DFT results

Task: estimate the rev-vdW-DF2 with HSE06 band edges result for Bi substituting for Se in cristobalite-like germanium(IV) selenide [I-42d] (atoms exchanged with reservoirs of the pure elements) (remark: not converged with the cell's size; not checked against measurements).
Answer: ΔHf (EF = E_VBM + Eg/2) 0.95 eV and stable charge state q at midgap EF 1 e

Task: estimate the HSE06 at r2SCAN's lattice result for a defect pair of P substituting for N and As substituting for N in gallium mononitride (GaN) (charge 0, C1 symmetry, local vibrational mode: the 2nd highest of 3, in a phonon gap) (remark: its lab check passed, but had no case like this).
Answer: harmonic wavenumber ν̃ 479 cm-1

Q: What does PBEsol ΔSCF on r2SCAN+rVV10 geometries give for a surface Cu atom (bonded to O, and to Cl of the adsorbate; 0.7 Å below the adsorbate-free surface's top heavy atom) beside reacted SiMe3Cl (split into C3H9Si (on Cu and O) and Cl (on Cu)) on clean Cu2O(111) surface (adsorption density 0.81 nm⁻²) (remark: its lab check passed, but had no case like this; another termination may be more stable; the surface is metastable, as it has a lower form; includes a rearrangement of the slab; other products may be lower; less sure for a transition metal in a compound)?
A: The Cu 2p3/2 core-level shift with respect to the substrate line is 0.26 eV.

Task: estimate the r2SCAN meta-GGA result for an O atom (bonded to 3 Ga and 1 Zn; 2.46 Å from the defect) at an O vacancy (charge 0; the missing O was bonded to 1 In, 1 Ga and 1 Zn; nearest metals Ga at 1.5 Å, In at 1.6 Å, Zn at 2.2 Å, Ga at 3.3 Å and Ga at 3.6 Å) in amorphous In-Ga-Zn-O (In:Ga:Zn = 1:4:1) (remark: such values missed their lab check; a learned potential made the glass; the sign means little, as η is near 1).
Answer: ¹⁷O QCC (C_Q) -2.44 MHz and electric-field-gradient (EFG) asymmetry η 0.98

Task: estimate the r2SCAN+rVV10 with HSE06 band edges result for Be substituting for Mo in 2H-molybdenum(IV) telluride [P6_3/mmc] (growth conditions chosen to minimise the dopant's formation energy, chemical potentials of -0.92 eV (Be) and -0.92 eV (Mo) referenced to the elements) (remark: not checked against measurements).
Answer: formation energy at the VBM for charge state +1 2.81 eV, formation energy at the VBM for charge state -1 3.68 eV, formation energy at the VBM for charge state -2 4.55 eV and formation energy at the VBM for charge state -3 5.78 eV

Task: estimate the r2SCAN+rVV10 result for the etch step (*O)SiF3 + HF(g) → *OH + SiF4(g) (HF breaking the last Si-O back bond; once the site has reacted with 2 HF) on amorphous SiO2 with 4.1 × 10¹⁴ F atoms/cm² (Si site with initial Si-F bond lengths of 1.56, 1.57 and 1.57 Å and Si-O of 1.60 Å, cleavage of the 1.60 Å bond, 1.45 nm² surface cell) (remark: one patch of a glass that a learned potential made; one site of one small amorphous model; the surface is metastable, as it has a lower form).
Answer: interatomic distance between the newly bonded O and H atoms in the product 0.97 Å

Task: estimate the HSE06 hybrid DFT result for Zn on Si's site in 3C-SiC [F-43m] (3C polytype, charge 0, spin 1, about C3v symmetry, nucleus: C with 3 Si at 1.84 Å and 1 Zn at 1.96 Å, 3.36 Å from the atom with the most spin).
Answer: isotropic ¹³C hyperfine coupling constant -3.56 MHz, ¹³C anisotropic hyperfine parameter b (A∥ = a + 2b) -1.13 MHz, net spin within the atom's Voronoi cell 0.029 electrons and atomic p spin population ρp (PAW sphere) 0.018 electrons

Q: What does r2SCAN ΔSCF on r2SCAN+rVV10 geometries give for a C atom (in C6H6N; bonded to H and 2 C; one of 2 alike) of the adsorbed product of the step aniline → NHPh* + H* (aniline dissociates at a bond to H) on adsorbate-free Co(0001) (adsorption density 1.19 nm⁻²) (remark: not checked against measurements; the product may have lower forms)?
A: The core-level C 1s binding-energy shift (relative to C bonded to H and 2 C in gaseous aniline, C-C 1.39 to 1.40 Å, after adding the adsorbate-free surface's work function) is -0.18 eV, the initial-state part of the C 1s shift (relative to C bonded to H and 2 C in gaseous aniline, C-C 1.39 to 1.40 Å, after adding the adsorbate-free surface's work function) is 2.64 eV and the final-state (screening) part of the C 1s shift (relative to C bonded to H and 2 C in gaseous aniline, C-C 1.39 to 1.40 Å, after adding the adsorbate-free surface's work function) is -2.82 eV.

Task: estimate the ωB97M-V//ωB97X-D3(BJ) result for the product complex of the gas-phase abstraction Ni(tmeda)Cl2 + O → Ni(CH3N(CH3)CH2CHN(CH3)CH3)Cl2 + OH (triplet; tmeda: tetramethylethylenediamine) (remark: not checked against measurements).
Answer: H − H(separated reactants) at 298 K -289.8 kJ mol⁻¹

Q: What does RPBE ΔSCF on r2SCAN+rVV10 geometries give for a surface Ir atom (bonded to 9 Ir, and to N of the adsorbate; 0.2 Å above the adsorbate-free surface's top heavy atom; one of 3 alike) beside intact adsorbed Ta(NtBu)(NEt2)3 on adsorbate-free Ir(111) (adsorption density 0.63 nm⁻²) (remark: its lab check passed, but had no case like this)?
A: The Ir 4f7/2 binding energy (referenced to the Fermi level, calibrated to one measured line) is 60.61 eV and the Ir 4f7/2 core-level shift with respect to the substrate line is -0.20 eV.

Task: estimate the r2SCAN on r2SCAN+rVV10 geometries result for a C atom (bonded to H and 2 C, and to Pt of the surface) of intact adsorbed acetylacetone (enol) on bare Pt(111) (coverage 0.94 per nm²).
Answer: Bader charge on C in the ground state 0.01 e, Bader charge on C in the core-hole state, including the charge of the hole -1.11 e and adsorbate Bader electron gain in the core-hole state (overstates charge transfer) 0.81

Q: What does LAK on r2SCAN geometries give for an O atom (bonded to 3 In and 1 Zn; 2.80 Å from the defect) at an O vacancy with one H 2.6 Å away (charge -1; as H on metal; the missing O was bonded to 3 In; the metals nearest to the vacant site are In at 1.7 Å, In at 1.8 Å, In at 2.3 Å, In at 3.1 Å and Ga at 3.4 Å) in amorphous In-Ga-Zn-O (In:Ga:Zn = 2:1:1) (remark: such values missed their lab check; a learned potential made the glass; it may ionize in a larger cell; metals trap two of the electrons, and in HSE06 such forms are almost never as stable as charge +1; the sign means little, as η is near 1)?
A: The ¹⁷O QCC (C_Q) is -1.05 MHz.

Q: What does r2SCAN ΔSCF give for a defect pair of Ca substituting for Al and B substituting for Al in aluminium nitride (AlN) (charge -1, atom: Ca with 5 N at 2.20 to 2.77 Å, part of the defect) (remark: such values missed their lab check, which had only other elements)?
A: The Ca 2p core-level binding energy shift relative to substitutional Ca on the Al site in charge state -1 is 0.25 eV, the initial-state term of ΔEB(Ca 2p) (reference: Ca on the Al site, defect charge -1) is 0.26 eV and the final-state contribution to the Ca 2p core-level shift relative to Ca on the Al site in charge state -1 is -0.01 eV.

Task: estimate the r2SCAN on HSE06 geometries result for a defect pair of Si substituting for B and Mg substituting for B in boron nitride (BN) [F-43m] (+1 charge state, S = 1/2, symmetry close to Cs).
Answer: sum of B atomic spin populations -0.02 electrons, sum of Mg atomic spin populations 0.02 electrons, sum of N atomic spin populations 0.99 electrons and sum of Si atomic spin populations 0.00 electrons

Q: What does r2SCAN-D4/SMD//B3LYP-D4 give for the silicon nitride wet-etch step in which H2O cleaves the Si-N bond of the model cluster SiF3-N(SiH3)2 in aqueous solution (in neat water with 4 additional explicit waters, associative route) (remark: this method missed its lab check)?
A: The free energy of the Si–N bond-breaking transition state TS4 relative to the isolated reactants at 25 °C is 6.1 kJ mol⁻¹ and the Gibbs free energy change from the separated reactants to the product complex at 25 °C is -23.5 kJ mol⁻¹.

Q: What does r2SCAN+rVV10 give for a slab model of the monoclinic ZrO2 (-111) surface (P21/c, free-standing, 6 cation layers) (H2O-covered faces (2 per face), doped with 2 Gd on Zr sites and 1 O vacancy per 44 Å² cell, dopants at the film center) (remark: not checked against measurements)?
A: The mean effective co-ordination number of gadolinium is 6.55, the average Gd bond length is 2.296 Å, the average Bader charge on the gadolinium atoms is 2.12 e, the shortest Gd–Gd distance is 3.60 Å, the distance from the O vacancy to the nearest Gd atom is 1.92 Å and the mean Δ(bond vector) far from dopants is 0.05 Å.

Q: What does harmonic transition-state theory on RPBE//rev-vdW-DF2 give for the step HCOOH* → COOH* + H* on TMM-precovered Ru(10-15) (2.2 TMM/nm²) (1.35 nm² cell, tmm: trimethylenemethane) (remark: the layer rearranges into a lower form than its reference; the layer has a lower arrangement that the search missed; the barrier may be too high, as the path starts above the reactants' lowest state; counts from the reactant's rearranged layer; the top may be too high, as its layer is in a higher form than the reactant's; the search may have missed a lower arrangement of the layer)?
A: The log10 kb (s⁻¹ per site, unit coverages) at 300 °C is 3.2.

Q: What does RPBE//rev-vdW-DF2 give for the reaction MoO2Br2* → MoOBr2* + O* on Mo(321) precovered with 12.6 NH per nm² (1.11 nm² cell) (remark: it may split as it lands; a ligand has nearly left the adsorbed molecule; the barrier may be far too high, as the top wasn't joined to the reactant; no saddle, as the path falls straight to the products)?
A: The energy barrier of the proposed pathway from the adsorbed reactant is 0.47 eV.

Q: What does HSE06 hybrid DFT give for a defect pair of P substituting for Si and B substituting for Si in hafnon (hafnium(IV) silicate) (lowest-energy structure taken separately for each charge) (remark: not checked against measurements)?
A: The relaxation volume ΔV_rel of the 0 charge state is -8.6 Å³, the dE_f/dε for biaxial strain in the (001) plane, tension positive, q = 0 is 81 meV/%, the rate of change of the formation energy with uniaxial-stress tensile strain along [100], q = 0, lowest value over orientations is 37 meV/% and the strain derivative of the defect formation energy for uniaxial stress along [100] (tensile strain positive), charge state 0, maximum over defect orientations is 41 meV/%.

Task: estimate the RPBE//rev-vdW-DF2 result for the reaction TiCp2* → Ti(Cp)* + (Cp)* on Si/Ti-terminated Ti5Si3(0001) (remark: this method puts whole depositions too far uphill; the program warned about an electronic state).
Answer: reaction energy with each species adsorbed separately -0.88 eV

Q: What does HSE06 on r2SCAN geometries give for an O atom (bonded to 2 In and 1 Ga; 3.54 Å from the defect) at interstitial H (charge -1; as a hydroxyl; nearest metals Ga at 2.7 Å, Ga at 2.7 Å, In at 2.8 Å, In at 2.8 Å and Ga at 3.2 Å) in amorphous In-Ga oxide (In:Ga = 3:1) (remark: such values missed their lab check; a learned potential made the glass; metals trap two of the electrons, and in HSE06 such forms are almost never as stable as charge +1; includes a lasting rearrangement of the glass)?
A: The ¹⁷O QCC (C_Q) is 4.89 MHz.

Task: estimate the LAK on r2SCAN geometries result for an In atom (bonded to 5 O; 3.70 Å from the defect) at an O vacancy holding one H (charge +1; as H on metal; the missing O was bonded to 3 In and 1 Ga; nearest metals Ga at 1.9 Å, In at 2.3 Å, In at 2.5 Å, In at 2.8 Å and In at 3.5 Å) in amorphous In-Ga-Zn-O (In:Ga:Zn = 10:1:1) (remark: such values missed their lab check, which had only other elements; a learned potential made the glass).
Answer: ¹¹⁵In NMR quadrupolar coupling parameter C_Q 177 MHz

Task: estimate the B3LYP-D4/C-PCM result for the second transition state in the aqueous cleavage of the B-O bond of B(OH)2-OSi(OH)3 (a cluster model of borosilicate glass) by HF2⁻ (1 further explicit water, etchant at 1 mol/L, associative path; at this point: B-O breaks and H transfer).
Answer: length of the B–O bond to the leaving group 1.990 Å and modulus of the imaginary frequency ωi 235 cm-1

Task: estimate the HSE06 hybrid DFT result for arsenic on the gallium site near the HfO2/GaAs(110) interface (4.9 Å deep in GaAs at the lower interface 2, GaAs(110)/HfO2, 4 As neighbours) (remark: one site in one model; this method missed its lab check).
Answer: isotropic part of the 75As hyperfine tensor at the atom with the largest spin, charge state -1 725.1 MHz

Task: estimate the DFT (PBEsol) result for Ca interstitial migration in aluminium arsenide (AlAs) (path: the lowest for long-range travel, charge +2) (remark: not checked against measurements).
Answer: lowest principal value of the elastic dipole difference, saddle point minus orientation-averaged ground state (positive = expansive) -5.4 eV, middle eigenvalue of ΔP = P_saddle − ⟨P_ground state⟩, with ⟨ ⟩ the average over orientations (positive for lattice expansion) 7.2 eV and maximum eigenvalue of the elastic dipole difference P_saddle − ⟨Pgs⟩, with ⟨ ⟩ the average over orientations (positive = expansive) 7.2 eV

Task: estimate the HSE06 hybrid DFT result for a defect pair of Ta substituting for Zr and Ga substituting for Zr in monoclinic zirconium(IV) oxide [P2_1/c] (charge -1, spin 1/2, about C1 symmetry, nucleus: Ga with 6 O at 1.92 to 2.23 Å, part of the defect, 3.71 Å from the atom with the most spin) (remark: the isotropic part lacks core polarization).
Answer: Fermi contact term for ⁶⁹Ga 31.5 MHz and anisotropic part (A∥ − a_iso)/2 of the ⁶⁹Ga hyperfine interaction 0.63 MHz

Q: What does r2SCAN meta-GGA give for W interstitial migration in tantalum(III) nitride (TaN) [P-62m] (remark: not checked against measurements; may not be converged with the cell's size)?
A: The solution energy at the highest saddle point, relative to bulk W is 12.69 eV.

Q: What does PBEsol ΔSCF on r2SCAN+rVV10 geometries give for a surface Al atom (bonded to 3 O, and to S of the adsorbate; 0.2 Å below the adsorbate-free surface's top heavy atom) beside intact adsorbed EtSH on bare a-Al2O3 (adsorption density 0.90 nm⁻²) (remark: its lab check passed, but had no case like this; one small patch, and a learned potential made the glass; its calibration, in a metal, may not carry over; at best metastable, as a reacted form is lower)?
A: The Al 2p3/2 core-level binding energy (CLBE, from the surface's pre-adsorption vacuum level, aligned to one measured peak) is 79.16 eV.

Task: estimate the r2SCAN meta-GGA result for a V_O complex with 2 N replacing 2 neighboring O, near the a-HfO2/a-In2O3 interface (a-In2O3 side of interface 1, d = 2.4 Å) (remark: one site in one model; shallow levels aren't counted; the defect moves or rebonds away from this site; a more oxidized form may be more stable).
Answer: most stable defect charge state with the Fermi energy at the amorphous In2O3 valence-band edge 6 e and stable charge q with the Fermi energy at the amorphous In2O3 conduction-band edge 5 e

Q: What does r2SCAN meta-GGA give for a Si dangling bond backed by two O and one Si near the SiO2/Si(111) interface (1.4 Å into the amorphous SiO2 from interface 1, total charge 0, reaction: Si• + HF → Si-F + H) (remark: one path at one site in one model; the released atom ends up bonded, not free; only H's modes are counted, with one too many at the saddle; not checked against measurements)?
A: The zero-point energy contribution to the forward reaction barrier for hydrogen (¹H) is -0.005 eV, the ΔE_ZPE‡ (forward, D) is -0.003 eV, the zero-point vibrational energy correction to the reverse activation barrier, ordinary hydrogen (¹H) is -0.019 eV, the zero-point correction to the reverse barrier with deuterium is -0.014 eV, the ZPE correction to the reaction energy (H) is 0.015 eV and the ZPE correction to the reaction energy (D) is 0.010 eV.

Task: estimate the optB88-vdW//rev-vdW-DF2 result for SiHCl3 on the Si-terminated IrSi(011) surface (axes b < a < c) with a precoverage of 19.1 Ir per nm² (1.57 nm² surface supercell) (remark: the same calculation in rev-vdW-DF2 missed its lab check on clean surfaces; the surface itself rearranges; it may split as it lands).
Answer: chemisorption or physisorption energy (negative if bound) -0.74 eV

Q: What does r2SCAN meta-GGA give for an O atom (bonded to 2 In and 1 Zn; to 3 In and 1 Zn without the defect; 3.69 Å from the defect) at an O vacancy holding one H (charge -1; as H on metal; the missing O was bonded to 2 In and 2 Zn; nearest metals In at 1.7 Å, Zn at 1.9 Å, In at 2.1 Å, Zn at 2.4 Å and Ga at 3.4 Å) in amorphous InGaZnO4 (cooled at 3 K/ps) (remark: not checked against measurements; a learned potential made the glass; it may ionize in a larger cell; metals trap two of the electrons, and in HSE06 such forms are almost never as stable as charge +1; without the cell's charged background, about 0.2 eV higher per unit of positive charge; with the core hole its sign may differ)?
A: The O 1s XPS binding energy shift (initial-state approximation) referenced to the mean of all O sites in the defect-free film is -1.00 eV and the O 1s binding energy shift in the initial-state approximation, relative to the same atom without the defect is -0.39 eV.